First-principles data

H-terminated Ge(110) (one H per surface Ge atom), etch step (*Ge)(*GeH)GeF2 + HF(g) + HF(g) → (*Ge)GeF3 + *GeH2 + HF(g) (HF breaking the Ge-Ge chain bond, with a second HF as the proton's relay; once the site has reacted with 1 HF), 1.36 nm² surface cell
functional: r2SCAN+rVV10
change in outward dipole moment per cell from the initial surface to the transition state: -0.15 e Å
dipole moment change Δμz per cell (z pointing out of the surface, after minus before the step, any volatile product removed): -0.20 e Å

pristine GaAs(110), etch step *GaCl + HCl(g) → *GaCl-Cl + H (on 1 As), where Cl is shared with Ga (HCl splitting its H-Cl bond; once the site has reacted with 1 HCl), 1.35 nm² surface cell
functional: r2SCAN+rVV10
out-of-plane dipole change per cell with the reaction products still adsorbed (relative to the surface before reaction, positive outwards): -0.03 e Å

α-cristobalite SiO₂(101) with a single-silanol surface concentration of 4.9 × 10¹⁴ cm⁻², reaction O-GaEt2* + N2H4 → O-GaEt(NHNH2)* + C2H6 (co-reactant's ligand exchange; following O-H* + GaEt3 → O-GaEt2* + C2H6; the grafted Ga is bonded to one O and one OH of the surface), 1.63 nm² supercell
functional: r2SCAN+rVV10
change in slab dipole per cell along the outward normal from before to after the step, once any volatile product has left: 0.25 e Å

H-Si(100) surface (2×1, 1 H on each dimer atom), etch step I2(g) → I (held as an anion, near the surface but with no covalent bond to it) + I (on a further Si), with the surface's Si-Si parted, and Si-H formed (the first reaction of I2 near the Si-Si back bond of (*Si)SiI3; once the site has reacted with 2 HI), 1.18 nm² surface cell
functional: r2SCAN+rVV10
remark: the saddle covers only part of the step
change in outward dipole moment per cell from the initial surface to the transition state: -0.76 e Å